Simulation summary

[PBE+D3(BJ)] GaIn3Se2S2 (space group P3m1) (remark: doubtful): mean clamped-ion dielectric constant = 7.853
[PBEsol] copper indium gallium oxide Cu2InGaO4 (space group P-3m1) (remark: doubtful): mean clamped-ion dielectric constant = 5.723, zero-frequency electronic refractive index (directional average) = 2.392